{"compound": "an isolated pair of neutral S and Ta atoms", "system": "lowest electronic state found, relative to the separate atoms", "method": "scalar-relativistic PBE0", "remark": "not checked against measurements", "potential energy of interaction with the atoms 0.25 Å apart [eV]": 10786.7, "potential energy of interaction with the atoms 0.3 Å apart [eV]": 6860.2, "potential energy of interaction with the atoms 0.35 Å apart [eV]": 4584.2, "potential energy of interaction with the atoms 0.4 Å apart [eV]": 3178.2, "potential energy of interaction with the atoms 0.45 Å apart [eV]": 2246.8, "potential energy of interaction with the atoms 0.5 Å apart [eV]": 1609.8}